NdFe2Ge2 [I4/mmm] by r2SCAN -> density 7.59 g/cm³, energy above competing phases 6 meV/atom, states at Fermi level 0.42 per eV per atom
CaHoFe₂O₆ (calcium holmium iron oxide) [No. 31] by r2SCAN -> density 6.31 g/cm³, energy above competing phases 3 meV/atom
SmPdAl intermetallic [No. 62] by r2SCAN -> density 7.65 g/cm³, energy above competing phases -46 meV/atom, states at Fermi level 0.47 per eV per atom
CrSnSe₃ (chromium tin selenide) [No. 148] by r2SCAN+rVV10 -> density 5.66 g/cm³, energy above competing phases 109 meV/atom, cohesive energy 3.58 eV/atom
RhCuGa₂ intermetallic [No. 67] by r2SCAN -> density 9.46 g/cm³, energy above competing phases -17 meV/atom, cohesive energy 4.23 eV/atom, states at Fermi level 0.11 per eV per atom
Ca2RhPtP2 [Pmc21] by r2SCAN -> density 6.94 g/cm³, energy above competing phases 166 meV/atom, cohesive energy 4.73 eV/atom, states at Fermi level 0.54 per eV per atom
α-cadmium diphosphide by r2SCAN -> density 4.13 g/cm³, energy above competing phases -45 meV/atom, cohesive energy 2.82 eV/atom [experimental value: density 4.19 g/cm³ (α, single crystal, directly measured density)]
LaNi₂Al₃ intermetallic [No. 63] by r2SCAN -> density 5.54 g/cm³, energy above competing phases -22 meV/atom, cohesive energy 4.66 eV/atom, states at Fermi level 0.42 per eV per atom
Ba₃Sn₂ intermetallic [No. 96] by r2SCAN -> density 5.36 g/cm³, energy above competing phases -3 meV/atom, cohesive energy 3.33 eV/atom
C4N4Te [P212121] by r2SCAN -> density 2.39 g/cm³, energy above competing phases 538 meV/atom, cohesive energy 5.23 eV/atom
Ga2 O8 Si3 [No. 2], non-spin-polarized by r2SCAN -> density 3.14 g/cm³, cohesive energy 5.80 eV/atom
CaLaC [R3m] by r2SCAN -> density 3.75 g/cm³, energy above competing phases 90 meV/atom, cohesive energy 4.65 eV/atom, states at Fermi level 0.40 per eV per atom
As1 H1 S2 [No. 9] by r2SCAN -> density 2.63 g/cm³, energy above competing phases 13 meV/atom, cohesive energy 2.93 eV/atom
MgCd₃S₄ (magnesium cadmium sulfide) [No. 121] by r2SCAN+rVV10 -> density 4.17 g/cm³, energy above competing phases 16 meV/atom, cohesive energy 3.26 eV/atom
Sm₂InGe₂ (samarium indium germanide) [No. 127] by r2SCAN -> density 7.81 g/cm³, energy above competing phases -17 meV/atom, states at Fermi level 0.42 per eV per atom
BaW4O12 [P6/mmm] by r2SCAN -> density 7.33 g/cm³, energy above competing phases 30 meV/atom, cohesive energy 6.47 eV/atom, states at Fermi level 0.21 per eV per atom
B20 FeGe [P213] by r2SCAN -> density 8.10 g/cm³, energy above competing phases 164 meV/atom, cohesive energy 4.16 eV/atom, states at Fermi level 0.30 per eV per atom
Ge1 S3 Sc4 [No. 139] by r2SCAN -> density 3.90 g/cm³, energy above competing phases -6 meV/atom, cohesive energy 5.45 eV/atom, states at Fermi level 0.37 per eV per atom
Be1 Cu2 Si1 Te4 [No. 121] by r2SCAN+rVV10 -> density 5.64 g/cm³, energy above competing phases 33 meV/atom, cohesive energy 3.52 eV/atom
B2 Mn5 Si1 [No. 140] by r2SCAN -> density 6.64 g/cm³, energy above competing phases 28 meV/atom, cohesive energy 4.50 eV/atom, states at Fermi level 0.52 per eV per atom
NaInSi₂O₆ clinopyroxene by r2SCAN -> density 4.13 g/cm³, energy above competing phases -23 meV/atom, cohesive energy 5.62 eV/atom [experimental value: density 4.13 g/cm³ (pyroxene, calculated from X-ray cell)]
Ti3SiN4 [Pm-3m] by HSE06 -> density 5.06 g/cm³, energy above competing phases 470 meV/atom
Ba₃ZnO₄ (barium zinc oxide) [No. 167] by r2SCAN+rVV10 -> density 6.12 g/cm³, energy above competing phases 29 meV/atom, cohesive energy 5.04 eV/atom
Al4 As4 Cd1 S1 [No. 1] by r2SCAN -> density 3.97 g/cm³, energy above competing phases 24 meV/atom, cohesive energy 3.64 eV/atom